Computed values

AlGaSe3, V_Se⁰ defect (next to 2 Al and 1 Ga) in a sheet, 60-atom cell by LDA (remark: doubtful) => electron affinity 4.30 eV